Simulation summary

With r²SCAN+D4, we obtain for antimony(III) telluride (Sb2Te3) in P2_1/m a conduction-band effective mass of 0.08 m_e. With r2SCAN, we obtain for V10MnCuSi4 in I-42m (at 5 GPa) a cell length a of 6.503 angstrom, a unit-cell edge length c of 9.258 angstrom, a density of 6.280 g/cm^3, an average nearest-neighbour interatomic distance of 2.346 angstrom, a shortest center-to-vertex distance in the V coordination polyhedron of 2.201 angstrom and a distance from vanadium to the furthest atom in its first coordination sphere of 2.874 angstrom. Calculations on cadmium metasilicate (CdSiO3) in P2_1/c (-1% uniaxial deformation along [010]) with r2SCAN (remark: without LO-TO splitting) yield a highest phonon wavenumber at q = 0 (without LO–TO splitting) of 1142 cm-1. With PBEsol, we obtain for VPd3 intermetallic in P6_3/mmc ((0001) biaxial strain, ε = +0.75%) a cell length a of 5.465 angstrom, a unit-cell edge length c of 4.392 angstrom, a density of 10.82 g/cm^3, an average nearest-neighbour interatomic distance of 2.687 angstrom, a shortest center-to-vertex distance in the Pd coordination polyhedron of 2.686 angstrom and a distance from palladium to the furthest atom in its first coordination sphere of 2.779 angstrom. Calculations on Y4SiGeTe2 in Cmmm with SCAN yield a calculated bandgap of 0.00 eV. Calculations on Ag2SnSbS4 in P2/m with r²SCAN+rVV10 (remark: doubtful: it includes the strain energy of another functional's geometry) yield a formation energy per atom of -0.34 eV atom⁻¹. With r2SCAN, we obtain for Pb4GeSi7 in P3m1 (at 8 GPa) a volume per atom of 23.3 Å³ per atom. Calculations on BaLa2Co intermetallic in R-3m with r2SCAN yield a lowest Γ-point phonon frequency excluding acoustic modes (imaginary reported as negative) of 16.61 cm-1.